NiCsF3 (space group R3m), point defect Sb_Ni (site 1 of 2), 1 of 6 replaced by r2SCAN (remark: doubtful: the moment doesn't fit the electron count, so bands are partly filled on this k-mesh) → total spin magnetic moment of the cell 1.998 Bohr magnetons, largest single-site spin moment (m_max) 1.734 Bohr magnetons
MgSeO4 (space group I-4), point defect N_O, 1 of 16 replaced by TPSS → total spin magnetic moment of the cell 1 Bohr magnetons, largest single-site spin moment (m_max) 0.577 Bohr magnetons
Li2CsBr3 (space group P-4m2), point defect Te_Br (4-fold site), 1 of 24 replaced by PBEsol → total spin magnetic moment of the cell 1 Bohr magnetons, largest single-site spin moment (m_max) 0.468 Bohr magnetons
CuSr2F6 (space group Cmce), point defect V_F⁰ (3-fold site), 36-atom host supercell by r2SCAN → total spin magnetic moment of the cell 3.001 Bohr magnetons, largest single-site spin moment (m_max) 0.717 Bohr magnetons
CdSrSbBr (space group R-3m), point defect H_i⁰, 32-atom host supercell by r2SCAN+D3(BJ) → total spin magnetic moment of the cell 1 Bohr magnetons, largest single-site spin moment (m_max) 0.148 Bohr magnetons
Gd5Se2O10Br3 (space group C2/m), In substituting for Se, 1 in 4 by r2SCAN → total spin magnetic moment of the cell 71 Bohr magnetons, largest single-site spin moment (m_max) 6.921 Bohr magnetons
HgZn5S3Te3 (space group P3m1), In substituting for Zn (site 1 of 5), 1 in 15 by PBEsol (remark: doubtful: the moment doesn't fit the electron count, so bands are partly filled on this k-mesh) → total spin magnetic moment of the cell 0.784 Bohr magnetons, largest single-site spin moment (m_max) 0.202 Bohr magnetons
chalcopyrite AlCuSe2, point defect C_Se, doped with 12.5% carbon by r2SCAN → total spin magnetic moment of the cell 0.062 Bohr magnetons, largest single-site spin moment (m_max) 0.035 Bohr magnetons
ordered Sn0.1875Ge0.6875Si0.125 (space group P3m1), point defect V_Sn⁰ (site 2 of 3), 48-atom host supercell by MS-PBEl (remark: doubtful: the moment doesn't fit the electron count, so bands are partly filled on this k-mesh) → total spin magnetic moment of the cell 0.889 Bohr magnetons, largest single-site spin moment (m_max) 0.176 Bohr magnetons
Sr2ZnNBi (space group P21/m), Se substituting for Bi, 1 in 6 by r2SCAN (remark: doubtful) → total spin magnetic moment of the cell 0.000 Bohr magnetons, largest single-site spin moment (m_max) 0.002 Bohr magnetons
ordered In0.8Al0.2P0.6As0.4 (space group Imm2), point defect V_P⁰ (next to 2 Al and 2 In), 30-atom host supercell by LDA (remark: doubtful) → total spin magnetic moment of the cell 0.444 Bohr magnetons, largest single-site spin moment (m_max) 0.172 Bohr magnetons
ZrGe2N4 (space group R3m), Ga substituting for Ge (3-fold site), 1 in 8 by PBEsol (remark: doubtful: the moment doesn't fit the electron count, so bands are partly filled on this k-mesh) → total spin magnetic moment of the cell 0.788 Bohr magnetons, largest single-site spin moment (m_max) 0.052 Bohr magnetons
PdSrF6 (space group R-3), point defect V_F⁰, 32-atom host supercell by WC → total spin magnetic moment of the cell 1 Bohr magnetons, largest single-site spin moment (m_max) 0.672 Bohr magnetons
matlockite-type BaFI (space group P4/nmm), point defect S_F, 1 of 8 replaced by r2SCAN → total spin magnetic moment of the cell 0.998 Bohr magnetons, largest single-site spin moment (m_max) 0.388 Bohr magnetons
double perovskite ScBa2SbO6, point defect Ge_Sb, 1 of 4 replaced by HSE06 (remark: doubtful) → total spin magnetic moment of the cell 1 Bohr magnetons
CaFeGaO4 (space group Cmcm), V substituting for Fe, 1 in 6 by r2SCAN+rVV10 (remark: doubtful: the moment doesn't fit the electron count, so bands are partly filled on this k-mesh) → total spin magnetic moment of the cell 3.533 Bohr magnetons, largest single-site spin moment (m_max) 3.799 Bohr magnetons